Computed values

[HSE06 on r²SCAN geometries] a-InGaZnO4 at a low density of 5.53 g/cm³, In atom (neighbours O at 2.04, 2.06, 2.11, 2.23 and 2.29 Å; nearest metal In at 3.19 Å; 2.81 Å from the defect) at interstitial H (charge 0; as H on metal; nearest metals In at 2.1 Å, In at 2.7 Å, In at 2.8 Å, Zn at 3.0 Å and In at 3.4 Å) (remark: a learned potential made the glass; this method's Ga and In couplings were 30 to 70% too small in two measured radicals; the isotropic part lacks core polarization; this form is never the stable one in HSE06): isotropic ¹¹⁵In hyperfine coupling = -49.8 MHz, principal ¹¹⁵In hyperfine value (smallest in size) = -46.9 MHz, principal ¹¹⁵In hyperfine value (middle in size) = -51.1 MHz, principal ¹¹⁵In hyperfine value (largest in size) = -51.4 MHz
[r²SCAN] amorphous InZnO_x (In/Zn = 1/2), In atom (neighbours O at 2.03, 2.13, 2.17, 2.22 and 2.35 Å; nearest metal Zn at 2.85 Å; 4.92 Å from the defect) at an O vacancy (charge +1; the missing O was bonded to 2 In and 2 Zn; nearest metals In at 2.0 Å, Zn at 2.1 Å, In at 2.2 Å, Zn at 2.9 Å and Zn at 3.5 Å) (remark: not checked against measurements; a learned potential made the glass; it may ionize in a larger cell; this method's Ga and In couplings were 30 to 70% too small in two measured radicals; the isotropic part lacks core polarization; this form is never the stable one in HSE06): isotropic ¹¹⁵In hyperfine coupling = 114 MHz, principal ¹¹⁵In hyperfine value (smallest in size) = 112 MHz, principal ¹¹⁵In hyperfine value (middle in size) = 112 MHz, principal ¹¹⁵In hyperfine value (largest in size) = 117 MHz